Simulation summary

bare MgO(100), N atom (bonded to 2 C and Zr) of intact adsorbed Zr(NEtMe)4, coverage 0.71 per nm² by HSE06 ΔSCF on r2SCAN+rVV10 geometries (remark: its lab check passed, but had no case like this) => N 1s BE (vs. E_vac of the adsorbate-free surface, one-point calibration to experiment) 401.74 eV
hydroxylated wurtzite ZnO(0001) surface with 5.6 OH per nm² in bridge sites, N atom (in C6H18N3Zr; bonded to 2 C and Zr) of the adsorbed product of the step O-H* + Zr(NMe2)4 → O-Zr(NMe2)3* + HNMe2, coverage 0.92 × 10¹⁴ cm⁻² by HSE06 ΔSCF on r2SCAN+rVV10 geometries (remark: its lab check passed, but had no case like this; the slab has an unscreened polarization field; the slab's own field lowers the top's lines by roughly 0.2 eV against the substrate's; the product may have lower forms) => N 1s BE (vs. E_vac of the adsorbate-free surface, one-point calibration to experiment) 401.02 eV
bare AlN(10-10), surface N atom (bonded to 2 Al, and to C of the adsorbate; 0.1 Å above the adsorbate-free surface's top heavy atom) beside reacted CF2 (split into CF (on Al and N) and F (on Al)), coverage 1.08 per nm² by HSE06 ΔSCF on r2SCAN+rVV10 geometries (remark: its lab check passed, but had no case like this; other products may be lower) => N 1s BE (vs. E_vac of the adsorbate-free surface, one-point calibration to experiment) 402.64 eV, N 1s CLS relative to the substrate component 1.52 eV
amorphous Al₂O₃ layer between (001)-oriented TiN electrodes with an additional 5.2 oxygen atoms per square nanometre, N atom (bonded to 5 Ti at 2.07 to 2.20 Å; in the electrode's outer plane) in a stack by LAK ΔSCF on r2SCAN geometries (remark: atoms' shifts narrowly missed their lab check; one small model of the interface; the stack has a lower, rebuilt form) => N 1s XPS peak position in binding energy (E_F = 0, calibrated to one measured peak) 396.35 eV, ΔBE (N 1s, vs. electrode-interior mean) -0.88 eV
α-cristobalite SiO2(101) with 4.9 single silanols per nm², N atom (in a molecule with no bond to the surface; bonded to C and N; accepting an H bond from O) of intact adsorbed 1,2,4-triazole, coverage 0.61 per nm² by r2SCAN ΔSCF on r2SCAN+rVV10 geometries (remark: its lab check passed, but had no case like this) => N 1s BE (vs. E_vac of the adsorbate-free surface, one-point calibration to experiment) 406.15 eV
clean Rh(111), N atom (bonded to 2 C and Sn, and to Rh of the surface; one of 2 alike) of intact adsorbed Sn(NMe2)4, coverage 1.01 × 10¹⁴ cm⁻² by PBEsol ΔSCF on r2SCAN+rVV10 geometries (remark: its lab check passed, but had no case like this; partly dissociated, with a bond stretched by over 18%; at best metastable, as a reacted form is lower) => BE(N 1s) relative to the Fermi edge with single-line experimental calibration 397.79 eV
amorphous HfO₂ layer between (001)-oriented TiN electrodes with an additional 5.2 oxygen atoms per square nanometre, N atom (bonded to 1 N at 1.34 Å and 3 Ti at 1.95 to 2.03 Å; 2.7 Å from the defect's centre; in the electrode's outer plane) at interstitial O (2.3 Å into the electrode from the electrode's outer plane) in a stack by LAK ΔSCF on r2SCAN geometries (remark: atoms' shifts narrowly missed their lab check; one small model of the interface; the stack has a lower, rebuilt form; includes a wider rearrangement of the stack) => N 1s XPS peak position in binding energy (E_F = 0, calibrated to one measured peak) 397.26 eV, N 1s core-level shift (CLS) referenced to the mean binding energy within the electrode in the absence of the defect 0.02 eV
NH₂/NH-terminated a-Si₃N₄ (4.3 NH₂ nm⁻², 4.3 NH nm⁻²), surface N atom (bonded to 3 H and Si; donating an H bond to N; 0.8 Å below the adsorbate-free surface's top heavy atom) beside intact adsorbed SiCl4, coverage 0.86 × 10¹⁴ cm⁻² by r2SCAN ΔSCF on r2SCAN+rVV10 geometries (remark: its lab check passed, but had no case like this; one small patch, and a learned potential made the glass; the surface is metastable, as it has a lower form; a bond of the surface opens) => N 1s BE (vs. E_vac of the adsorbate-free surface, one-point calibration to experiment) 404.31 eV, N 1s CLS relative to the substrate component 3.29 eV, initial-state contribution to the N 1s core-level shift relative to the substrate peak 2.41 eV, final-state term of ΔE_B(N 1s) relative to the substrate peak 0.88 eV
hydroxylated monoclinic ZrO2(-111), with 4.5 bridging OH per nm², N atom (in C6H4N3; bonded to N and C; accepting an H bond from O) of reacted benzotriazole (split into C6H4N3 (on Zr) and H (on O)), coverage 0.75 per nm² by PBEsol ΔSCF on r2SCAN+rVV10 geometries (remark: its lab check passed, but had no case like this; other products may be lower) => N 1s BE (vs. E_vac of the adsorbate-free surface, one-point calibration to experiment) 404.16 eV
clean Mo(110), N atom (in C4H12NSi; bonded to 2 C and Si, and to Mo of the surface) of reacted SiMe3(NMe2) (split into C4H12NSi (on Mo) and CH3 (on Mo)), coverage 0.89 × 10¹⁴ cm⁻² by r2SCAN ΔSCF on r2SCAN+rVV10 geometries (remark: its lab check passed, but had no case like this; other products may be lower) => BE(N 1s) relative to the Fermi edge with single-line experimental calibration 399.14 eV
a-HfO₂ and a-SiO₂ between two TiN(001) electrodes (+1.7 O/nm²), N atom (bonded to 1 Ti at 1.91 Å and 2 Hf at 1.96 to 2.07 Å; 0.1 Å from the defect's centre; 2.0 Å into the amorphous HfO2 from the electrode's outer plane) at an O vacancy (2.1 Å into the amorphous HfO2 from the electrode's outer plane) in a stack by PBEsol ΔSCF on r2SCAN geometries (remark: atoms' shifts narrowly missed their lab check; one small model of the interface; includes a wider rearrangement of the stack; atoms move off their sites) => N 1s XPS peak position in binding energy (E_F = 0, calibrated to one measured peak) 395.97 eV, N 1s core-level shift (CLS) referenced to the mean binding energy within the electrode in the absence of the defect -1.43 eV, N 1s core-level shift in the initial-state approximation, relative to the average for atoms inside the electrode in the absence of the defect -1.77 eV, final-state (FS) part of the nitrogen 1s photoemission shift from the average line inside the electrode before the defect is introduced 0.34 eV
hydroxylated monoclinic HfO₂ (-111) facet with 2.3 terminal OH and 2.3 μ-OH groups per nm², N atom (bonded to H, N and C; donating an H bond to O) of intact adsorbed benzotriazole, coverage 0.76 × 10¹⁴ cm⁻² by PBEsol ΔSCF on r2SCAN+rVV10 geometries (remark: its lab check passed, but had no case like this) => N 1s BE (vs. E_vac of the adsorbate-free surface, one-point calibration to experiment) 405.89 eV
bare α-Al2O3(0001), N atom (in C2H6N; bonded to 2 C, and to Al of the surface) of reacted SiMe2(NMe2)2 (split into C4H12NSi (on Al and O) and C2H6N (on Al)), coverage 0.73 per nm² by PBEsol ΔSCF on r2SCAN+rVV10 geometries (remark: its lab check passed, but had no case like this; other products may be lower) => N 1s BE (vs. E_vac of the adsorbate-free surface, one-point calibration to experiment) 402.21 eV
(2×2)-O/Ru(0001) (0.25 ML, hcp hollow), N atom (bonded to 2 C and Si) of intact adsorbed trimethyl(pyrrolidino)silane, coverage 0.99 × 10¹⁴ cm⁻² by PBEsol ΔSCF on r2SCAN+rVV10 geometries (remark: its lab check passed, but had no case like this) => BE(N 1s) relative to the Fermi edge with single-line experimental calibration 398.16 eV
OH/H-terminated Si(100)-(2×1) (one of each per dimer, all OH on the same side of the dimer row), N atom (in C9H24HfN3; bonded to 2 C and Hf; one of 3 alike) of the adsorbed product of the step O-H* + Hf(NEtMe)4 → O-Hf(NEtMe)3* + HNEtMe, coverage 0.85 × 10¹⁴ cm⁻² by PBEsol ΔSCF on r2SCAN+rVV10 geometries (remark: its lab check passed, but had no case like this; the product may have lower forms) => N 1s BE (vs. E_vac of the adsorbate-free surface, one-point calibration to experiment) 402.59 eV
distorted cubic TaN(100) without adsorbates, N atom (in C3H10NSi; bonded to H and Si, and to Ta of the surface) of reacted SiMe3(NHSiMe3) (split into C3H10NSi (on Ta) and C3H9Si (on Ta)), coverage 0.65 × 10¹⁴ cm⁻² by r2SCAN ΔSCF on r2SCAN+rVV10 geometries (remark: its lab check passed, but had no case like this; the thin slab distorts; the surface is metastable, as it has a lower form; the slab is probably too thin, so it may be 0.4 eV off; other products may be lower) => BE(N 1s) relative to the Fermi edge with single-line experimental calibration 397.29 eV, N 1s CLS relative to the substrate component -1.13 eV, initial-state contribution to the N 1s core-level shift relative to the substrate peak -2.29 eV, final-state term of ΔE_B(N 1s) relative to the substrate peak 1.16 eV
(001)Si/SiO₂ structure (model no. 2), added N atom (bonded to 2 H at 1.00 to 1.01 Å and 1 Si at 1.72 Å; 0.4 Å into the amorphous SiO2 from the interface) at a regular Si-Si bond with added H and NH2 (charge 0; 0.4 Å into the Si from the interface) in a stack by PBEsol ΔSCF on HSE06 geometries (remark: atoms' shifts narrowly missed their lab check; one small model of the interface) => N 1s core-electron binding energy (CEBE) from the Si VBM, anchored to one measured line 398.25 eV
gaseous aminotrimethylsilane (SiMe3(NH2)), N atom (bonded to 2 H and Si), free gas-phase molecule by RPBE ΔSCF on r2SCAN+rVV10 geometries => N 1s BE (vs. E_vac, one-point calibration to experiment) 404.01 eV, E_B(N 1s) − E_B(N 1s of N bonded to 3 H in gas-phase NH₃) -1.51 eV
OH/H-terminated Ge(100)-(2×1) (one of each per dimer, all OH on the same side of the dimer row), N atom (in C6H18HfN3; bonded to 2 C and Hf; one of 3 alike) of the adsorbed product of the step O-H* + Hf(NMe2)4 → O-Hf(NMe2)3* + HNMe2, coverage 0.78 × 10¹⁴ cm⁻² by HSE06 ΔSCF on r2SCAN+rVV10 geometries (remark: its lab check passed, but had no case like this; the product may have lower forms) => N 1s BE (vs. E_vac of the adsorbate-free surface, one-point calibration to experiment) 402.62 eV
m-ZrO₂(010) with TiN(001) top and bottom electrodes and 5.5 additional O atoms per nm², N atom (bonded to 5 Ti at 2.01 to 2.24 Å; in the electrode's outer plane) in a stack by LAK ΔSCF on r2SCAN geometries (remark: atoms' shifts narrowly missed their lab check; one small model of the interface) => N 1s XPS peak position in binding energy (E_F = 0, calibrated to one measured peak) 396.34 eV, ΔBE (N 1s, vs. electrode-interior mean) -0.78 eV
gaseous N,N'-diisopropylformamidine (HiPr-fmd), N atom (bonded to 2 C), free gas-phase molecule by PBEsol ΔSCF on r2SCAN+rVV10 geometries => N 1s BE (vs. E_vac, one-point calibration to experiment) 403.20 eV, E_B(N 1s) − E_B(N 1s of N bonded to 3 H in gas-phase NH₃) -2.32 eV
Al₂O₃/GaN(0001) stack, mean line of the regular N atoms inside the GaN in a stack by r2SCAN ΔSCF on HSE06 geometries (remark: one small model of the interface; the glass has partly ordered) => N 1s CEBE relative to E_v of GaN, calibrated using a single measured line 395.74 eV
bare TiN(100), N atom (in C6H18N3Sn; bonded to 2 C and Sn, and to Ti of the surface; one of 2 alike) of reacted Sn(NMe2)4 (split into C6H18N3Sn (on Ti) and C2H6N (on Ti)), coverage 0.86 per nm² by RPBE ΔSCF on r2SCAN+rVV10 geometries (remark: its lab check passed, but had no case like this; other products may be lower; the hole is probably overscreened in this small cell) => BE(N 1s) relative to the Fermi edge with single-line experimental calibration 398.78 eV, N 1s CLS relative to the substrate component 1.57 eV
gaseous tris(diethylamido)aluminium (Al(NEt2)3), N atom (bonded to 2 C and Al; one of 3 alike), free gas-phase molecule by RPBE ΔSCF on r2SCAN+rVV10 geometries (remark: its lab check passed, but lacked some of these elements) => N 1s BE (vs. E_vac, one-point calibration to experiment) 402.94 eV, E_B(N 1s) − E_B(N 1s of N bonded to 3 H in gas-phase NH₃) -2.58 eV